First-principles data

When the reaction Si2H6(g) → Si2H5* + H* (dissociative adsorption) at the two atoms of one dimer (bare Ge and bare Ge) on 2×1 reconstruction of the clean Si(001) surface (2.36 nm² simulation cell) is calculated with r²SCAN+rVV10 (remark: this method missed its lab check on barriers), the activation barrier from the adsorbed state is 0.51 eV, the saddle-point energy relative to the separated reactants is -0.10 eV, the reverse barrier is 1.82 eV and the overall kinetic barrier (largest cumulative energy climb between any state and a later one) is 0.51 eV.